Computed values

AgUBr5 (C2/c) by r2SCAN+rVV10 => electron density of states mass 19 m_e, effective density of conduction states at 300 K 2.1e+21 per cm³, distance to the next conduction band of its spin 0.00 eV, distance to the conduction bottom of the other spin 0.78 eV, hole mass 6.1 m_e, hole mass within layers 4.3 m_e
Cu8Al2Si (C2/m) by r2SCAN meta-GGA => field gradient Vzz (Al) 0.28 ×10²¹ V/m², field gradient's asymmetry (Al) 0.56, quadrupole coupling size (Al) 1.00 MHz, highest NQR line (Al) 0.285 MHz, field gradient Vzz (Si) -0.68 ×10²¹ V/m², field gradient's asymmetry (Si) 0.69
La2CuAu3 (Pmm2) by r2SCAN meta-GGA => elastic constant (C44) 11.1 GPa, elastic constant (C55) 16.5 GPa, elastic constant (C66) 21.2 GPa
C13H12N2O4 (P21) by r2SCAN+rVV10 => electrons per atom (filled shells, C 2p) 2.6, band centre from the valence band top (filled shells, C 2p) -5.11 eV, electrons per atom (filled shells, H 1s) 0.7, band centre from the valence band top (filled shells, H 1s) -5.43 eV, electrons per atom (filled shells, O 2p) 4.3, band centre from the valence band top (filled shells, O 2p) -4.36 eV
C16H12CdO5 (P2/c) by r2SCAN+rVV10 => electron density of states mass 3.4 m_e, effective density of conduction states at 300 K 1.6e+20 per cm³, distance to the next conduction band 0.24 eV, hole mass 2.9 m_e, hole density of states mass 2.7 m_e, effective density of valence states at 300 K 1.1e+20 per cm³
GdSn2 (Cmcm) by r2SCAN meta-GGA => calculated band gap with spin-orbit coupling 0.00 eV
Ac3Cu2GaO9 (P-3m1) by r2SCAN meta-GGA => electron effective mass 0.55 m_e
platinum dialuminide (Pnma) by r2SCAN meta-GGA => plasma frequency 5.54 eV, rms Fermi velocity 8.17 ×10⁵ m/s, resistivity times mean free path 13.9 ×10⁻¹⁶ Ω m², lowest plasma frequency 5.31 eV, highest plasma frequency 5.87 eV, resistivity times mean free path along best axis 12.9 ×10⁻¹⁶ Ω m²
Cu3Au4Ga (Cmmm) by r2SCAN meta-GGA => reflectance (450 nm) 62 %, reflectance (550 nm) 65 %, reflectance (633 nm) 71 %, reflectance (650 nm) 72 %
Sr3Au4Sb4 (Immm) by r2SCAN+rVV10 => wavelength (dip in reflectance) 410 nm, reflectance (dip in reflectance) 41 %
AuZn3 (Pmmn) by r2SCAN meta-GGA => width of hyperbolic range 0.00 eV, mean interband ε2 from 800 to 2500 nm 28
C4H4Br2CuN8O6 (P21/c) by r2SCAN+rVV10 => magnetisation 0.041 T
AgNbO3 (Pbcm) by r2SCAN meta-GGA => electron density of states mass 2.0 m_e, effective density of conduction states at 300 K 7.1e+19 per cm³, distance to the next conduction band 0.00 eV, hole mass 7.0 m_e, hole density of states mass 9.9 m_e, effective density of valence states at 300 K 7.8e+20 per cm³
Y2RuGa6 (P-3m1) by r2SCAN meta-GGA => states at the Fermi level 0.64 per eV per atom
MoPd6Cu (P4/mmm) by r2SCAN meta-GGA => reflectance (450 nm) 69 %, reflectance (550 nm) 69 %, reflectance (633 nm) 70 %, reflectance (650 nm) 71 %
Na2TlMoF6 (P21/c) by r2SCAN+U => Curie Weiss temperature 0.11 K